{"compound": "Sc3Zn", "space_group": "Immm, no. 71", "method": "r²SCAN", "nearest neighbours (Sc–Zn) [Å]": 2.83}